Calculated properties

| Crystal | Space group | System | Functional | Remark | Result | experiment |
|---|---|---|---|---|---|---|
| CoCr$_3$S$_4$Br$_4$ | - | 2D form | PET-OMat-S (machine-learned potential) | - | heat of formation -0.7 eV atom⁻¹ | - |
| tetragonal Zn$_6$K$_2$O$_7$ (100) surface | P4$_2$/mnm | 10.8 Å film | PBE0@PBE | - | computed E$_g$ 3.5 eV | - |
| rhombohedral TaS$_2$ | R$\bar{3}$m | - | vdW-DF2 | doubtful: it includes the strain energy of another functional's geometry | heat of formation -1.1 eV atom⁻¹ | TaS2 (hexagonal): formation enthalpy = -354 kJ/mol (298 K) |
| cubic SnPtSe (001) surface | P2$_1$3 | 6.4 Å film | PET-OMat-S (machine-learned potential) | - | surface energy 0.3 J m-2 | - |
| rhombohedral YKS$_2$ (11$\bar{2}$0) surface | R$\bar{3}$m | 8.1 Å film | revPBE | - | ionisation energy 4.6 eV | - |
| monoclinic Li$_{10}$PNCl$_4$ | Pm | - | MACE-MPA-0 (machine-learned potential) | - | Hill-averaged shear modulus G$_H$ 18.02 GPa; VRH Young's modulus 44.76 GPa; maximum zone-centre vibrational frequency of the computational cell 515.1 cm-1; energy of mixing ΔE$_{mix}$ (reference states: Li$_5$NCl$_2$ and Li$_5$PCl$_2$, both in space group P2/m) 7.454 meV/atom; Poisson's ratio (Hill) 0.242; polycrystalline longitudinal sound velocity 5.692 km/s | - |
| 2H-WSSe | - | - | DFT (LDA) | doubtful: it includes the strain energy of another functional's geometry | heat of formation -0.8 eV atom⁻¹ | - |
| monoclinic ordered Ga$_{0.5}$Al$_{0.5}$P | Cm | Ni incorporated on the Al sublattice (site 1 of 2), 12.5% Ni | DFT-PBEsol | doubtful: the moment doesn't fit the electron count, so bands are partly filled on this k-mesh | net spin magnetic moment per cell 1.999 μB; highest spin moment of any atom 0.782 μB | - |
| trigonal Hg$_7$Rb$_2$ | P$\bar{3}$m1 | - | MACE-MPA-0 (machine-learned potential) | - | heat of formation -0.2 eV atom⁻¹ | - |
| cubic PdTe$_2$ (001) surface | Pa$\bar{3}$ | 10.2 Å film | DFT-PBEsol | - | computed E$_g$ 0.0 eV | bulk PdTe2 (C6, P-3m1): band gap = 0 eV (a metal, no gap) |
| orthorhombic ZrGeTe$_4$ (110) surface | Cmc2$_1$ | 7.7 Å film | DFT-PBEsol | - | average nearest-neighbor distance 2.711 Å; extent of the slab's atomic coordinates along the surface normal 7.401 Å; minimum distance between any two atoms 2.573 Å | - |
| InAlPAs | Cc | neutral As-on-P antisite, 32-atom cell, from the pure elements | AM05 | doubtful: it includes the strain energy of another functional's geometry | defect formation energy 0.2 eV | - |